1. trigonal S<sub>3</sub>TeZr<sub>2</sub> (space group P3m1, #156), neutral sulfur vacancy (V<sub>S</sub>) (site 1 of 3), supercell of 24 atoms: LDA density of states N(E) averaged over approximately E<sub>F</sub> ± 0.4 eV 0.469 states/eV per atom
2. tetragonal AuSn<sub>3</sub> (space group P4/mmm, #123): LDA (remark: doubtful) density of states N(E) averaged over approximately E<sub>F</sub> ± 0.2 eV 0.531 states/eV per atom, Fermi velocity averaged over the Fermi surface 9.472 10⁵ m/s
3. Ru2PtNi (space group Cm): MACE-MPA-0 (machine-learned potential) VRH shear modulus G 128.3 GPa, polycrystalline Young's modulus (Hill) 330.7 GPa, Hill-averaged Poisson ratio 0.288, longitudinal sound speed in the polycrystalline material 5.597 km/s, speed of sound (shear waves, polycrystal) 3.053 km/s, Debye temperature Θ<sub>D</sub> from the average sound velocity 423.2 K
4. cubic Al<sub>2</sub>LiNi (space group Fm-3m, #225): r2SCAN density of states N(E) averaged over approximately E<sub>F</sub> ± 0.4 eV 0.237 states/eV per atom
5. orthorhombic IrSi<sub>2</sub>Ti(010) (space group Pmc2<sub>1</sub>, #26), film thickness 4.6 Å: PBEsol density of states N(E) averaged over approximately E<sub>F</sub> ± 0.2 eV 0.742 states/eV per atom
6. monoclinic Al<sub>3</sub>As<sub>4</sub>Ga (space group Cc, #9): PBEsol average distance from Ga to its 4 nearest neighbors 2.458 Å
7. CsCl-type YZn, copper substitutional on zinc (Cu<sub>Zn</sub>), substitution level 1/16: optB88-vdW density of states N(E) averaged over approximately E<sub>F</sub> ± 0.4 eV 0.918 states/eV per atom
8. orthorhombic C<sub>4</sub>CoSc<sub>3</sub> (space group Immm, #71): r2SCAN density of states N(E) averaged over approximately E<sub>F</sub> ± 0.2 eV 0.341 states/eV per atom
9. rhombohedral NiPdSi<sub>4</sub>(11-20) (space group R-3m, #166), film thickness 7.9 Å: PBE theoretical bandgap energy 0.00 eV
10. orthorhombic PtSi<sub>2</sub>Ti (space group Pmn2<sub>1</sub>, #31): MACE-MPA-0 (machine-learned potential) (remark: without LO-TO splitting) highest Γ-point phonon frequency 311 1/cm
11. tetragonal NbO<sub>4</sub>V(100) (space group I-4m2, #119), film thickness 3.9 Å: PBEsol net spin moment 0.28 μB/atom
12. monoclinic Ge<sub>2</sub>SeTe (space group P2<sub>1</sub>/m, #11), sheet, 1-layer-thick film: GLLB-SC theoretical direct band gap 1.124 eV
13. cubic gold(111) (space group Fm-3m, #225), film thickness 16.8 Å: LDA (remark: doubtful: it includes the strain energy of another functional's geometry) E<sub>surf</sub> 1.27 J/m² [measured: Au (fcc, Fm-3m): mean surface energy 1.4 J/m² (solid surface tension)]
14. orthorhombic In<sub>3</sub>PSb<sub>2</sub>(010) (space group Imm2, #44), film thickness 20.1 Å: revTPSS E<sub>vac</sub> − E<sub>CBM</sub> 4.25 eV
15. monoclinic GeO<sub>4</sub>Si (space group P2<sub>1</sub>, #4): PBE volume 16.1 Å3/atom
16. monoclinic GeMg<sub>2</sub>O<sub>4</sub>Sn (space group Pm, #6): PW91 (remark: doubtful: it includes the strain energy of another functional's geometry) energy relative to the composition-weighted average of MgSnO<sub>2</sub> and MgGeO<sub>2</sub> in their P21/m forms 13.35 meV atom⁻¹